DFT results

Experiment gives CuI (sphalerite, F-43m) a band gap of 2.95 eV (298 K, direct). When cubic copper iodide (CuI) in P4̄3m, no. 215 is calculated with r²SCAN+rVV10, the theoretical least direct gap is 2.05 eV.
When monoclinic RbGeBr₃ in P2₁/m, no. 11 is calculated with HSE06, the theoretical least direct gap is 4.07 eV.
When monoclinic sodium palladium chloride (Na₂PdCl₆) in P2₁/c, no. 14 is calculated with HSE06+D3, the theoretical least direct gap is 2.85 eV, the density is 3.08 g/cm³ and the energy above competing phases is -29 meV/atom.
We ran HSE06+D3 on monoclinic BiNbO₃Cl₂ in C2/m, no. 12 and found that its theoretical least direct gap is 3.13 eV, its density is 5.39 g/cm³ and its energy above competing phases is 139 meV/atom.
When Li2HgO2 in I4/mmm is calculated with HSE06, the theoretical least direct gap is 2.12 eV.
When monoclinic silver gold sulfide (AgAuS₂) in C2/m, no. 12 is calculated with HSE06, the theoretical least direct gap is 1.64 eV and the theoretical band gap with spin-orbit coupling is 0.70 eV.
We ran r²SCAN+D3 on rhombohedral BaLaBrF₄ in R3m, no. 160 and found that its theoretical least direct gap is 5.00 eV.
We ran r²SCAN+rVV10 on hexagonal CsLa₃Sb₂Te₂ in P6₃/mmc, no. 194 and found that its theoretical least direct gap is 1.02 eV.
When WOSe2 in P4/nbm is calculated with HSE06, the theoretical least direct gap is 0.97 eV.
When trigonal rubidium yttrium sulfide (RbYS₂) in P3̄m1, no. 164 is calculated with r²SCAN+rVV10, the theoretical least direct gap is 3.13 eV.
When CdI2-type MgI2 in P-3m1 is calculated with HSE06, the theoretical least direct gap is 4.74 eV.
When BeSe (adamantine, F-43m) is measured, the band gap is 4.3 eV (300 K). When BeSe (zincblende, F-43m) is measured, the smallest direct gap is 5.5 eV (direct gap at zone centre). We ran HSE06 on wurtzite BeSe and found that its theoretical least direct gap is 4.98 eV and its theoretical band gap with spin-orbit coupling is 3.96 eV.
We ran HSE06 on LaPoF in P63/mmc and found that its theoretical least direct gap is 1.27 eV.
When Cs2Zn3S4 in Ibam is calculated with HSE06, the theoretical least direct gap is 3.99 eV.
When rhombohedral rubidium aluminum molybdenum oxide (RbAlMo₂O₈) in R3̄, no. 148 is calculated with r²SCAN, the theoretical least direct gap is 4.50 eV.
Experimentally, Ga0.75Al0.25As (alloy, F-43m) has a band gap of 1.81 eV (film, 300 K, direct, reflectivity). We ran HSE06 on hexagonal ordered Ga₀.₇₅Al₀.₂₅As in P6₃mc, no. 186 and found that its theoretical least direct gap is 1.68 eV.
We ran HSE06 on orthorhombic dysprosium scandium sulfide (DyScS₃) in Pnma, no. 62 (remark: 4f levels left out) and found that its theoretical least direct gap is 2.95 eV.
We ran HSE06+D3 on BeSnI4 in Cm and found that its theoretical least direct gap is 2.68 eV, its density is 4.87 g/cm³ and its energy above competing phases is 56 meV/atom.
We ran HSE06 on tetragonal Pb₃Br₂F₄ in I4/mmm, no. 139 and found that its theoretical least direct gap is 4.02 eV.
When triclinic Li₂SiTeO₆ in P1̄, no. 2 is calculated with PBE, the theoretical least direct gap is 2.89 eV.
We ran HSE06 on Ca2CuO2Cl in R-3m and found that its theoretical least direct gap is 4.28 eV.
When trigonal magnesium tin iodide (MgSnI₄) in P3̄m1, no. 164 is calculated with HSE06, the theoretical least direct gap is 2.62 eV.
We ran HSE06 on CsCu2NbTe4 in Pma2 and found that its theoretical least direct gap is 1.85 eV.
We ran HSE06 on CsLaBe4N4 in P4/nbm and found that its theoretical least direct gap is 2.39 eV.
When orthorhombic BeSiAs₂ in Pmc2₁, no. 26 is calculated with HSE06, the theoretical least direct gap is 1.54 eV.
We ran HSE06 on α-quartz-type GaAsO₄ and found that its theoretical least direct gap is 5.49 eV.
When rock salt TmN is calculated with HSE06 (remark: 4f levels left out), the theoretical least direct gap is 1.52 eV.
We ran HSE06 on orthorhombic sodium vanadium oxide (Na₃VO₄) in Pmn2₁, no. 31 and found that its theoretical least direct gap is 5.82 eV.
Experiment gives CuGaTe2 (I-42d) a band gap of 1.23 eV (chalcopyrite) and a density of 5.99 g/cm³ (chalcopyrite). When chalcopyrite CuGaTe₂ is calculated with HSE06, the theoretical least direct gap is 1.33 eV, the density is 5.83 g/cm³ and the energy above competing phases is -74 meV/atom.
When GaRhCl6 in C2/c is calculated with HSE06, the theoretical least direct gap is 3.53 eV.
We ran HSE06 on tetragonal Ba₂OSe in P4/nmm, no. 129 and found that its theoretical least direct gap is 3.07 eV.
We ran HSE06 on trigonal strontium bismuth oxide (SrBi₂O₆) in P3̄1m, no. 162 and found that its theoretical least direct gap is 2.91 eV.